Calculated properties

Q: What does hybrid DFT (HSE06) give for Hf3Zr3PdSb2 (space group P-62m) (remark: doubtful: it includes the strain energy of another functional's geometry)?
A: The ΔHf is -0.72 eV atom⁻¹.

Task: estimate the TM result for Pt7Si (space group Fm-3m) (remark: doubtful: it includes the strain energy of another functional's geometry).
Answer: ΔHf -0.19 eV atom⁻¹

Task: estimate the hybrid DFT (HSE06) result for MgIrLi2 (space group P4/mmm).
Answer: ΔHf -0.11 eV atom⁻¹

Task: estimate the r2SCAN+rVV10 result for Zr3Mo3Ge2Si (space group P-62m).
Answer: ΔHf -0.65 eV atom⁻¹

Task: estimate the hybrid DFT (HSE06) result for Pt6In2SnSb (space group P-6m2) (remark: doubtful: it includes the strain energy of another functional's geometry).
Answer: ΔHf -0.48 eV atom⁻¹

Q: What does r2SCAN+rVV10 give for MgTaPdAu (space group P4mm) (remark: doubtful: it includes the strain energy of another functional's geometry)?
A: The ΔHf is -0.36 eV atom⁻¹.

Q: What does DFT-PBEsol give for Fe13Ni (space group Amm2) (remark: doubtful)?
A: The ΔHf is -0.01 eV atom⁻¹.

Task: estimate the WC result for Au2CdPbS4 (space group Pmn21) (remark: doubtful: it includes the strain energy of another functional's geometry).
Answer: ΔHf -0.11 eV atom⁻¹